Calculated properties

Task: estimate the HSE06 on r2SCAN+rVV10 geometries result for polar orthorhombic (Pca21) Hf0.5Zr0.5O2 with Ga on 12.5% of the cation sites and compensating vacancies on 3.12% of the O sites (clamped to the polar phase's (001) plane at -2% biaxial strain, in its own lowest orientation, one quasi-random Hf14Zr14Ga4O62 cell) (remark: not checked against measurements).
Answer: calculated band gap (counting any defect levels) 5.42 eV

Q: What does PBEsol on HSE06 geometries give for Ni on Si's site in zinc-blende SiGe in F-43m (an ordered alloy, charge -1, spin 1/2, about Cs symmetry, nucleus: Ge with 4 Si at 2.40 Å, 6.1 Å from the atom with the most spin, mean of 2 alike) (remark: not the lowest state that a search found; not HSE06's ground state; the isotropic part lacks core polarization)?
A: The isotropic ⁷³Ge hyperfine coupling a is -9.78 MHz and the axial ⁷³Ge hyperfine coupling b (A∥ = a + 2b) is -1.48 MHz.

Task: estimate the PBEsol ΔSCF on HSE06 geometries result for a Si atom (bonded to 1 F at 1.57 Å and 3 O at 1.59 to 1.61 Å; bonded to the added F; 3.7 Å into the amorphous SiO2 from the interface) at an O vacancy with added 2 F (charge 0; 5.3 Å into the amorphous SiO2 from the interface) in a stack of amorphous SiO2 on amorphous InGaZnO4 (model 2) (remark: atoms' shifts narrowly missed their lab check; one small model of the interface; the frozen core made Si's shifts 12% too large in test molecules).
Answer: core-level Si 2p binding-energy shift (relative to the mean line inside the amorphous SiO2 without the defect) 0.08 eV, initial-state part of the Si 2p shift (relative to the mean line inside the amorphous SiO2 without the defect) 0.00 eV and final-state (screening) part of the Si 2p shift (relative to the mean line inside the amorphous SiO2 without the defect) 0.08 eV

Task: estimate the r2SCAN on r2SCAN+rVV10 geometries result for a Hf atom (in Cl3Hf; bonded to 3 Cl, and to As of the surface) of the adsorbed product of the step HfCl4 → HfCl3* + Cl* on bare InAs(110) surface (coverage 0.64 × 10¹⁴ cm⁻²) (remark: the product may have lower forms; less sure, as electrons probably drifted into a level that the hole pulls down).
Answer: Bader charge of Hf (with the core hole, counting its charge) 1.94 e and adsorbate's gain of Bader electrons with the core hole (which overstates the charge transfer) 0.73

Task: estimate the ωB97M-V//r2SCAN+rVV10 result for the reaction SiH2CH3* + H* → SiH2* + CH4(g) (elimination from an adsorbed fragment; the group's CH3 leaves with the other site's H) at the two atoms of one dimer (Ge-SiH2CH3 and Ge-H) on otherwise H-covered Ge(001)-2×1 (2.56 nm² cell) (remark: not checked against measurements; the path's product lies well above the lowest).
Answer: reverse barrier (from the adsorbed products) 1.14 eV

Q: What does optB88-vdW//rev-vdW-DF2 give for the elementary step Si2Cl6* → SiCl2SiCl3* + Cl* on CoSi(100) (Co/Si termination) precovered with 1.9 cyclopentadienyl (Cp) per nm² (1.56 nm² surface supercell) (remark: the same calculation in rev-vdW-DF2 missed its lab check on clean surfaces' barriers; the clean surface's value is doubtful; the clean surface's cell may differ in width)?
A: The energy of the transition state less that on the clean surface, both relative to the gas is -0.32 eV.

Q: What does r2SCAN+rVV10 give for S-adsorbed Ag(111) (θ = 6.9 S/nm², initially adsorbate-free surface) (surface unit cell of 0.86 nm²) (remark: a rebuilt layer, which a real surface needn't reach; from a provisional projection)?
A: The mean ICOHP of the intact back bonds to Ag before the modification (lifted surface Ag bonded to 2 S of the added atoms) is -0.67 eV and the mean ICOHP of the intact back bonds to Ag after the modification (lifted surface Ag bonded to 2 S of the added atoms) is -0.34 eV.

Task: estimate the ωB97M-V/SMD//B3LYP-D4 result for the aqueous cleavage of the Si-O bond of Si(OH)2F-OSi(OH)3 (a cluster model of SiO2) by HF (6 further explicit waters, etchant at 1 mol/L, associative path) (remark: this method missed its lab check).
Answer: Gibbs energy of the product complex relative to the separated reactants (25 °C) 12.5 kJ/mol

Q: What does TASK give for an As vacancy with added N near the interface of Al2O3 on GaAs(001) terminated by arsenic (0.7 Å beneath the top (001) surface of GaAs, As-terminated, in contact with Al2O3, interface 1) (remark: one site in one model; shallow levels aren't counted)?
A: The stable charge across the gap of GaAs is 0.00 e.

Task: estimate the PBEsol ΔSCF on r2SCAN+rVV10 geometries result for a C atom (bonded to 3 H and C; C-C 1.49 Å) of intact adsorbed acetylacetone (enol) on bare β-Ga2O3 (010) surface (coverage 0.73 × 10¹⁴ cm⁻²) (remark: not checked against measurements; the surface is metastable, as it has a lower form; at best metastable, as a reacted form is lower; a bond of the surface opens).
Answer: core-level C 1s binding-energy shift (relative to C bonded to 3 H and C in gaseous Hacac, 1.50 Å from its heavy neighbour) -0.12 eV

Q: What does binary-encounter-Bethe (BEB) theory on G0W0 levels//ωB97X-D3(BJ) give for gaseous Mo(NMe2)4 (name: tetrakis(dimethylamido)molybdenum) (remark: not checked against measurements)?
A: The total electron-impact ionization cross section at 50 eV is 42.2 Å², the total electron-impact ionization cross section at 70 eV is 44.0 Å², the total electron-impact ionization cross section at 100 eV is 42.4 Å², the total electron-impact ionization cross section at 200 eV is 33.3 Å², the total electron-impact ionization cross section at 500 eV is 19.4 Å² and the total electron-impact ionization cross section at 1000 eV is 11.7 Å².

Task: estimate the PBEsol ΔSCF on r2SCAN+rVV10 geometries result for a surface Hf atom (bonded to 7 O and F; 5.5 Å below the adsorbate-free surface's top heavy atom) beside intact adsorbed NMe3 on monoclinic HfO2 (-111) surface after fluorination (18.3 × 10¹⁴ F atoms/cm²) (coverage 0.76 × 10¹⁴ cm⁻²) (remark: its lab check passed, but had no case like this; the surface is metastable, as it has a lower form; its calibration, in a metal, may not carry over; a bond of the surface opens; less sure for a transition metal in a compound).
Answer: core-level Hf 4f7/2 binding energy (from the vacuum level of the adsorbate-free surface, calibrated to one measured line) 23.39 eV

Task: estimate the r2SCAN result for Zr-doped anatase TiO2 (I41/amd) with 1.56% of the Ti sites substituted (4.6×10²⁰ cm⁻³) (periodically repeated neutral dopants, lattice constants fixed at the undoped r2SCAN values, no SOC) (remark: not checked against measurements).
Answer: dopant scattering potential for electrons (rms matrix element times cell volume, between states 0.66 Å⁻¹ apart and 0.12 eV from the band edge) 36 eV Å³

Q: What does HSE06 give for a Si–N defect pair (Si_{Ga}–N_{i}) in gallium nitride (charge +1, spin 1/2, about Cs symmetry, nucleus: Ga with 4 N at 1.93 to 1.95 Å, 4.55 Å from the atom with the most spin, mean of 2 alike) (remark: the isotropic part lacks core polarization)?
A: The principal ⁶⁹Ga hyperfine value (smallest in size) is 5.02 MHz, the principal ⁶⁹Ga hyperfine value (middle in size) is 5.12 MHz and the principal ⁶⁹Ga hyperfine value (largest in size) is 9.38 MHz.

Q: What does ωB97X-D3(BJ) give for gaseous Mg(SiH3)Cp?
A: The dipole moment is 2.15 D.

Task: estimate the HSE06 ΔSCF on r2SCAN+rVV10 geometries result for a C atom (bonded to H and 2 C; C-C 1.34 to 1.48 Å; one of 2 alike) of intact adsorbed aniline on clean Si(111) 2×2, adatom/rest-atom reconstructed (coverage 0.65 × 10¹⁴ cm⁻²) (remark: not checked against measurements; the real surface's full reconstruction is left out; less sure, as electrons probably drifted into a level that the hole pulls down).
Answer: core-level C 1s binding-energy shift (relative to C bonded to H and 2 C in gaseous aniline, a mean over 2 such atoms) -1.08 eV